## Y₂NP (space group R3̄m, #166), uniaxially strained by -1.6% along [11̄00]
PBEsol results
cell volume per atom: 17.7 Å3/atom

## AuCuSn₈ (space group C222, #21), uniaxially strained by +1% along [100]
optB88-vdW results
cell volume per atom: 27.3 Å3/atom